Calculated properties

Crystal  System  Method  Remark  Entropy of reaction at 298 K and 1 bar [J/(mol K)]  ΣZPE(products) − ΣZPE(reactants) [kJ/mol]
bimolecular oxidative-addition reaction between Mo(CH2CHCHCH2)2(g) and SiH2Cl2(g) producing MoH(CH2CHCHCH2)2(SiHCl2)(g)  -  ωB97X-D3(BJ)  the bond is only partly broken in the product  -200.0  13.4
the gas-phase protolysis SiF(CH3)3 + HF → SiF2(CH3)2 + CH4  -  ωB97X-D3(BJ)  -  -1.2  4.5
the gas-phase protolysis WH(O)2Cl + H2 → WH2(O)2 + HCl  -  ωB97X-D3(BJ)  -  17.0  6.1
gas-phase protolysis Ni(EtCp)2 + HI → Ni(EtCp)I + EtCpH  EtCpH: 1-ethylcyclopentadiene  ωB97X-D3(BJ)  -  49.9  12.8